Calculated properties

Task: estimate the r2SCAN+rVV10 result for a free-standing (001) film of 6 cation layers cut from polar orthorhombic (Pca21) ZrO2 (polar axis c, 1×2 cell, with 2 × (OH⁻ added on the positive face and H⁺ added on the negative face), doped with 1 Mg for Zr and 1 O vacancy per 53 Å² cell, dopants in the middle layers) (remark: not checked against measurements; the doped film is only metastable).
Answer: mean effective coordination number (ECoN) of Mg 5.0, average bond length around magnesium 2.119 angstrom, average Bader effective charge of Mg 1.71 e, separation of the closest Mg–V_O pair 2.11 angstrom and mean change in the vectors of bonds distant from the dopant sites 0.10 angstrom